Computed values

r²SCAN gives Si_V in V3RhAl2O12 (space group #12) an acceptor-related photoluminescence bandwidth (room temperature) of 0.66 eV and a Huang–Rhys parameter S of the defect center of 14.8.